Calculated properties

According to DFT-r2SCAN, Ta<sub>2</sub>Se<sub>3</sub> (#11) has a magnetic moment of 0.0 μB/atom.
At the DFT-r2SCAN level, SrRuSiO<sub>5</sub> (#15) shows a magnetic moment of 0.0 μB/atom.